DFT results

When a freestanding (111)-oriented HfO<sub>2</sub> thin film 5 cation layers thick, cut from the ferroelectric orthorhombic Pca2_1 phase (polar along c, each face carrying 4 H<sub>2</sub>O per 45 Å² surface cell) is calculated with r2SCAN on r2SCAN+rVV10 geometries (remark: the same calculation in r2SCAN+rVV10 missed its lab check; includes the effect of the field from its faces' net charge), the ΔE<sub>ads</sub> per H<sub>2</sub>O vs. the bare slab (exothermic if negative) is -1.189 eV.
When a free-standing (112) film of 8 cation layers cut from tetragonal (P42/nmc) Hf0.5Zr0.5O2 (indexed on a 3.6 × 3.6 × 5.2 Å cell, Hf and Zr in alternate planes, with 3 HF taken up on each face per 37 Å² cell) is calculated with r2SCAN on r2SCAN+rVV10 geometries (remark: not checked against measurements; it may have no barrier to the lower form; rough, as the bare film leaves this phase; only metastable), the ΔE<sub>ads</sub> per HF vs. the bare slab (exothermic if negative) is -1.959 eV.